{"formula": "grain-boundary diffusion of Pt along the (11-21)[1-100] symmetric tilt boundary of hcp Ru", "xc": "PBEsol", "remark": "the same calculation in r2SCAN missed its lab check", "solute segregation energy from the preferred site in bulk ruthenium (negative for binding) [eV]": -0.13}
{"formula": "bilayer of GaSe-type Ga2SSe (Se-Ga-Ga-S from the bottom) on HfS2 in AbC BccB stacking", "case": "stacking written from the bottom layer up, anion sites capitalized, lattice mismatch fully accommodated by strain", "xc": "optB86b-vdW", "remark": "not checked against measurements", "theoretical energy band gap [eV]": 0.8}
{"formula": "hydroxylated monoclinic HfO2(001) slab carrying 7.6 bridging OH groups per square nanometer", "case": "band of the O-H stretch of weakly hydrogen-bonded OH bonded to two Hf (the higher in wavenumber of 2 such; one mode per cell) at the reacting site after the step O-H* + (O)2HfCl2* → (O)3HfCl* + HCl (earlier: HfCl4 binds at O-H and loses Cl as HCl, then the grafted group loses Cl as HCl to another O-H; one surface proton had also moved), supercell cross-section 1.1 nm²", "xc": "PBEsol", "remark": "the product may have lower forms", "mean length of the bonds involved in the stretch [Å]": 0.978}
{"formula": "TS for gas-phase protolytic ligand exchange between Ta(CH3)3Cl2 and CH3C(O)OH forming Ta(CH3C(O)O)(CH3)2Cl2 with release of CH4", "case": "reaction path with spin multiplicity 1", "xc": "ωB97X-D3(BJ)", "incipient H–C bond distance [Å]": 1.48, "Mayer bond order of the forming H-C bond": 0.36}
{"formula": "amorphous gallium-zinc oxide (5:1 Ga:Zn)", "case": "Zn atom (neighbours O at 1.96, 1.96, 2.07 and 2.08 Å; nearest metal Ga at 2.92 Å; 3.93 Å from the defect) at an O vacancy (charge +2; the missing O was bonded to 3 Ga; nearest metals Ga at 1.5 Å, Ga at 2.0 Å, Ga at 2.8 Å, Ga at 3.0 Å and Ga at 3.4 Å)", "xc": "r2SCAN ΔSCF", "remark": "not checked against measurements; a learned potential made the glass; without the cell's charged background, about 0.2 eV higher per unit of positive charge", "Zn 2p XPS binding energy shift vs. the mean over Zn atoms in the defect-free film [eV]": -0.25}
{"formula": "α-cristobalite SiO2(101) with a surface fluorine density of 4.9 nm⁻²", "case": "etch step (*O)SiF3 + ClF3(g) → *OClF2 + SiF4(g) (ClF3 breaking the last Si-O back bond; once the site has reacted with 2 HF), supercell cross-section 1.63 nm²", "xc": "r2SCAN+rVV10", "remark": "other bonds change too", "ΔZPE of reaction (isolated reactants to isolated products) [eV]": 0.00}
{"formula": "reaction Al(C2H5)(dmap)* → Al(C2H5)* + dmap* on Al/Cu-terminated η2-CuAl(001) (axes b < c < a)", "case": "dmap: 1-dimethylamino-2-propoxide", "xc": "optB88-vdW//rev-vdW-DF2", "remark": "this method puts whole depositions too far uphill", "reaction energy at infinite separation of the adsorbed species [eV]": 0.32}
{"formula": "a single Hf adatom at a close-packed step of Ta(110)", "xc": "r2SCAN+rVV10", "remark": "this method missed its lab check on barriers; the program warned about an electronic state; the slab's magnetism may be an artefact", "migration barrier on the upper terrace, by hopping [eV]": 0.330, "E_a for hopping along the step foot [eV]": 0.373, "interlayer hopping barrier E_a, upper step edge → lower terrace [eV]": 1.661, "step-down diffusion barrier via atomic exchange, relative to the upper-edge site [eV]": 0.513}
{"formula": "HZO (HfZrO4)", "sg": "Pc, no. 7", "case": "complex formed by Al incorporated on the Hf sublattice and La incorporated on the Zr sublattice, polar orthorhombic phase, Hf and Zr in alternate (001) planes, charge -1, spin 1/2, about C1 symmetry, nucleus: O with 1 Al at 1.87 Å, 1 O at 2.11 Å, 1 Zr at 2.14 Å and 1 La at 2.50 Å, with the most spin", "xc": "HSE06", "remark": "this charge is never the stable one", "p contribution to the site's PAW-sphere spin magnetisation [electrons]": 0.418}
{"formula": "S-substitutional Si in freestanding ML GaS", "xc": "HSE06", "remark": "a lower bound, as the guest's own compounds aren't counted; not checked against measurements", "formation energy in charge state 0, Ga-rich conditions, with Si in equilibrium with diamond-structure Si [eV]": 1.86, "formation energy in charge state 0, S-rich conditions, with Si in equilibrium with diamond-structure Si [eV]": 3.41}
{"formula": "Si3N4/Al0.25Ga0.75N (polar faces)", "case": "Si atom (bonded to 3 N at 1.75 to 1.85 Å and 2 Si at 2.28 to 2.48 Å; 1.3 Å from the defect's centre; 4.7 Å into the amorphous Si3N4 from the interface at the N face (000-1) of Al0.25Ga0.75N) at an N vacancy (charge -1; 5.3 Å into the amorphous Si3N4 from the interface at the N face (000-1) of Al0.25Ga0.75N) in a stack", "xc": "HSE06 ΔSCF", "remark": "atoms' shifts narrowly missed their lab check; one small model of the interface; the frozen core made Si's shifts 12% too large in test molecules", "Si 2p core-level shift relative to the same atom in the defect-free structure [eV]": -1.64}
{"formula": "trimolybdenum silicide (Mo3Si)", "sg": "Pm-3n, no. 223", "case": "vacancy-assisted Co migration, Mo sublattice, paired with V_Mo, rich limits at the elemental references or the onset of spontaneous vacancy formation, other compounds not considered", "xc": "r2SCAN", "remark": "this method missed its lab check; an upper bound; diffusion in real samples may be far faster", "diffusion activation energy at the equilibrium vacancy concentration under Mo-rich conditions [eV]": 4.21, "diffusion activation energy at the equilibrium vacancy concentration under Si-rich conditions [eV]": 3.77}
{"formula": "GaN(10-10), with one NH2 on each top Ga and one H on each top N", "case": "O atom (in C5H7O2, which has no bond to the surface; bonded to C; accepting 3 H bonds from N; one of 2 alike) of reacted acetylacetone (enol) (split into C5H7O2 (with no bond to the surface) and H (on N)), coverage 1.01 per nm²", "xc": "HSE06 ΔSCF on r2SCAN+rVV10 geometries", "remark": "its lab check passed, but had no case like this; other products may be lower", "BE(O 1s) relative to E_vac of the surface prior to adsorption (single-line experimental calibration) [eV]": 534.87}
{"formula": "reaction cyclo[CCHCHCHCH]* → CHCHCHCHC* on Al/Cu-terminated θ-CuAl2(101)", "xc": "rev-vdW-DF2", "remark": "not checked against measurements", "reaction energy at infinite separation of the adsorbed species [eV]": 0.63}
{"formula": "wurtzite aluminum nitride", "case": "Au incorporated on the Al sublattice, charge 0, spin 1, about C1 symmetry, nucleus: Au with 4 N at 2.11 to 2.18 Å, part of the defect and with the most spin", "xc": "DD-PBE0 on HSE06 geometries", "spin density integrated over the atom's Voronoi cell [electrons]": 0.628}
{"formula": "amorphous mixed oxide of indium, gallium and zinc in the atomic proportions 3:2:1", "case": "In atom (with a share of the trapped electrons; neighbours O at 2.15, 2.21 and 2.22 Å; nearest metal Ga at 2.69 Å; 3.52 Å from the defect) at interstitial H (charge -1; as a hydroxyl; nearest metals Ga at 2.6 Å, Ga at 2.6 Å, In at 2.6 Å, Ga at 2.6 Å and In at 2.7 Å)", "xc": "HSE06 ΔSCF on r2SCAN geometries", "remark": "not checked against measurements; a learned potential made the glass; it may ionize in a larger cell; metals trap two of the electrons, and in HSE06 such forms are almost never as stable as charge +1; without the cell's charged background, about 0.2 eV higher per unit of positive charge", "In 3d XPS binding energy shift vs. the mean over In atoms in the defect-free film [eV]": -0.41}